Calculated properties

Zn2GeTe3 (P3m1) / LDA+SOC / hole mass (harmonic mean over directions): 0.306 m_e
BaHfMoO6 (F-43m) / DFT (PBE) (remark: doubtful) / hole mass (harmonic mean over directions): 1.617 m_e
Li2 Nb1 O6 Ta1 (R-3) / DFT (PBEsol) / hole mass (harmonic mean over directions): 1.687 m_e / shear modulus (Hill average): 99.40 GPa / Young's modulus (Hill average): 243.9 GPa / elastic constant C11: 270.3 GPa / elastic constant C12: 51.67 GPa
Al1 In1 O3 (R-3) / r2SCAN meta-GGA / hole mass (harmonic mean over directions): 2.197 m_e
Li2 Na2 S1 Se1 (R3m) / r2SCAN meta-GGA (remark: doubtful) / hole mass (harmonic mean over directions): 0.864 m_e
ordered In0.25Ga0.75N (Pm), +1% uniaxial strain along [010] / DFT-LDA / hole mass (harmonic mean over directions): 0.284 m_e
Hf2 O8 Sn1 Zr1 (Pmm2) / DFT (PBEsol) (remark: doubtful) / hole mass (harmonic mean over directions): 1.578 m_e
Sn2ZrTiO6 (P4mm) / rSCAN / hole mass (harmonic mean over directions): 0.515 m_e
Ga3AlN4 (Cm), +3% biaxial strain in the (100) plane / DFT (PBE) / hole mass (harmonic mean over directions): 0.430 m_e / energy relative to the unstrained cell: 24.50 meV/atom / mean in-plane stress, positive in tension: 10.92 GPa
tetragonal PTO (P4mm), -0.8% biaxial strain in the (110) plane / DFT (PBEsol) / hole mass (harmonic mean over directions): 0.468 m_e / energy relative to the unstrained cell: 1.041 meV/atom / mean in-plane stress, positive in tension: -1.571 GPa
Cr1 Mo1 O6, two-dimensional crystal / DFT (PBEsol) / hole mass (harmonic mean over directions): 1.160 m_e
Al2 As6 Ga3 In1 (P31m), -0.8% biaxial strain in the (0001) plane / DFT (PBEsol) / hole mass (harmonic mean over directions): 0.123 m_e / energy relative to the unstrained cell: 1.465 meV/atom / mean in-plane stress, positive in tension: -1.260 GPa
MgZn2O3 (Cmc21), +1.5% biaxial strain in the (001) plane / DFT (PBE) (remark: doubtful) / hole mass (harmonic mean over directions): 0.763 m_e
Sr3HfTi2O9 (P4/mmm), at 12 GPa / r2SCAN meta-GGA (remark: doubtful) / hole mass (harmonic mean over directions): 1.209 m_e
Na6CdBr8 (Fm-3m), on the lattice of Na6CdCl8 / r2SCAN+D3(BJ) (remark: doubtful) / hole mass (harmonic mean over directions): 1.395 m_e
calcium metaniobate (Fm-3m) / DFT-LDA (remark: doubtful) / hole mass (harmonic mean over directions): 1.474 m_e
LaLuIn2O6 (I-42m) / r2SCAN meta-GGA / hole mass (harmonic mean over directions): 0.807 m_e
Pt1 S4 Zr1 (P-3m1) / DFT-LDA (remark: doubtful: the gap is so narrow that the bands may be inverted) / hole mass (harmonic mean over directions): 0.885 m_e
lithium chloride (P6_3/mmc) / DFT (PBE) (remark: doubtful) / hole mass (harmonic mean over directions): 1.893 m_e
Ag1 Cl6 Rb2 Y1 (Fm-3m), on the lattice of Rb2AgSbCl6 / DFT (PBEsol) / hole mass (harmonic mean over directions): 0.822 m_e
Al1 Bi3 O6 (Imm2) / r2SCAN+D3(BJ)-ATM (remark: doubtful) / hole mass (harmonic mean over directions): 0.875 m_e
Ca2 O8 P2 Sr1 (R-3m), +1.2% uniaxial strain along [0001] / PBEsol+D3(BJ) (remark: doubtful) / hole mass (harmonic mean over directions): 1.503 m_e
Br4 Li1 Sb1, two-dimensional crystal / DFT-LDA (remark: doubtful) / hole mass (harmonic mean over directions): 0.989 m_e
Mo2STe3 (Imm2), -1% biaxial strain in the (010) plane / rev-vdW-DF2 / hole mass (harmonic mean over directions): 0.829 m_e / energy relative to the unstrained cell: 2.735 meV/atom / mean in-plane stress, positive in tension: -1.775 GPa